Calculated properties

compound	symmetry	functional	remark	energy of mixing from Hf4CN3 and Zr4CN3 in the Cmmm structure [meV/atom]
Hf2Zr2CN3	No. 65	WC	doubtful: it includes the strain energy of another functional's geometry	-5.589